Computed values

* monoclinic B₅Os₃Sr₂ (#5): r2SCAN volume 15 Å³/atom
* Sc3ZrS4 (P2/c): r2SCAN states at the Fermi level per eV per atom of its element (Sc 3d) 0.84, states at the Fermi level per eV per atom of its element (Zr 4d) 0.94, states at the Fermi level per eV per atom of its element (S 3p) 0.069
* monoclinic F₄Ge₂O (#9): r2SCAN+rVV10 electrons per atom (filled shells, F 2p) 5.5, band centre from the valence band top (filled shells, F 2p) -4.15 eV
* tetragonal AgNi₂S₄V (#111): r2SCAN log moment slope with log volume 1.14, hydrostatic bulk modulus 40.2 GPa